Simulation summary

α-cristobalite SiO₂ cut along the (101) plane and hydroxylated to 4.9 Q³ Si–OH groups per nm², etch step (*O)3Ti(OH) + HCl(g) → (*O)3TiCl + H2O(g) (HCl replacing OH; Ti in place of the reacting Si atom), 1.63 nm² cell
functional: HSE06-D3(BJ)//r²SCAN+rVV10 with a CCSD(T) cluster correction
remark: not checked against measurements
ΔE_ads prior to reaction (< 0 when bound): -0.34 eV
overall reaction energy (isolated reactants to isolated products): -0.28 eV
energy of the adsorbed products relative to the separated reactants: -0.86 eV
desorption energy E_des of the volatile product: 0.58 eV

Si(100)-(2×1):H with one H on each dimer atom, etch step (*Si)2(*SiH)SiF + HF(g) → (*Si)2SiF2 + *SiH2 (HF breaking the Si-Si dimer bond; biaxially strained by -2%), 1.14 nm² cell
functional: HSE06-D3(BJ)//r²SCAN+rVV10
remark: not checked against measurements
ΔE_ads before reaction (negative if bound): -0.32 eV
reaction energy relative to the separated reactants: -1.31 eV

2×1-reconstructed Si(001) with rebonded SB steps, otherwise H-terminated, reaction SiH2Cl2(g) → SiHCl2* + H* (dissociative adsorption; SiHCl2 goes to the Ge atom and H to the Si atom) at two neighbouring rebonded atoms at a step's foot (bare Si and bare Ge), 4.73 nm² cell
functional: r²SCAN+rVV10
remark: not checked against measurements
adsorption energy of the reactant before it reacts (negative values mean binding): -0.37 eV
reaction energy from separated reactants to product: -2.46 eV